When bis(cyclopentadienyl)dihydridomolybdenum adsorbed on a full inhibitor layer of (dimethylamino)trimethylsilane (bound by SiMe3(NMe2) + H* → SiC3H9* + C2H7N; 2.8 per nm²) on amorphous SiO2 with 4.1 OH per nm² (1.45 nm² cell, gas at 10 Pa) is calculated with transition-state theory on rev-vdW-DF2//r²SCAN+rVV10 (remark: not checked against measurements; one patch of a glass that a learned potential made; the slab has a lower form; with estimated vibrations), the base-10 logarithm of the equilibrium fractional coverage of the intact adsorbate at 250 °C, without reactions is -9.0.

When Ge substituting for In (Ge_{In}) in indium gallium zinc oxide [R3m] (orientationally averaged, ordered configuration, 1×10²⁰ cm⁻³ defects in the +1 charge state, without scattering by free carriers) is calculated with r²SCAN + T-matrix and Boltzmann transport (remark: this method missed its lab check on dopants that give free carriers; the defect's scattering is probably a little low; the real, disordered material conducts heat much less well; probably a little high, from the phonon mesh), the κL reduction at 300 K is 7.6 % and the defect-induced thermal resistivity at 300 K is 3.3 m K/kW.

We ran HISS + one-dimensional multiphonon theory with HSE06 coupling on Sb substituting for N (Sb_{N}) in gallium(III) nitride (spin state with total moment 2 μB for defect charge +2 and 1 μB for defect charge +1) (remark: the spin is unsure; from an extrapolated curve; such values missed their lab check badly, and real capture can be far faster) and found that its hole capture cross-section σp at 300 K via direct multiphonon emission, defect charge q = +1 before capture is 5.9e-17 cm².

We ran r²SCAN on Ni substituting for Al (Ni_{Al}) in aluminum nitride (spin state with total moment 3 μB for defect charge 0 and 2 μB for defect charge -1) (remark: from an extrapolated curve; such barriers missed their lab check, and real ones can be far lower) and found that its classical electron-capture energy barrier from the crossing of the configuration-coordinate curves, initial charge 0 is 2.14 eV.